First-principles data

compound; system; method; remark; (0/-1) charge transition level above the VBM of amorphous SiO2 [eV]; (0/-1) charge transition level below the CBM of amorphous SiO2 [eV]
interstitially incorporated H close to where the SiO2 film meets the 4H-SiC(1-100) substrate; 5.6 Å into the 4H-SiC from interface 2, bonded to 1 C at charge +1, bonded to 4 Si at charge -1; HSE06 hybrid DFT; "one site in one model; a metastable level; this method missed its lab check"; 3.64; 3.83
interstitial N near the interface of SiO2 on Si3N4; 1.2 Å into the amorphous SiO2 from interface 1, bonded to 1 N at charge +3, bonded to 3 Si at charge -3; HSE06 hybrid DFT; "one site in one model; the defect moves or rebonds away from this site; its depth differs with its charge; this method missed its lab check"; 3.90; 3.57